Computed values

Sn5STe4 [R3m] was studied in DFT-r2SCAN, where its volume per atom equals 31.2 Å^3/atom.

Within PET-MAD-S 1.6 (machine-learned potential), ZrNbCAs [P3m1] is found to have a volume per atom of 15.3 Å^3/atom.

Within SevenNet-0 (machine-learned potential), SrMg2F6 [C2/m] is found to have a lowest q = 0 optical phonon frequency ν_opt (minus sign if imaginary) of 96.14 cm⁻¹.

LiZn2GaO4 [I-42m] was studied in DFT-PBEsol, where its direction-averaged hole mass mh (harmonic mean) equals 0.770 m0, its Hill shear modulus equals 42.52 GPa, its Young's modulus (Voigt–Reuss–Hill average) equals 113.8 GPa, its C11 equals 141.5 GPa and its C12 equals 97.35 GPa.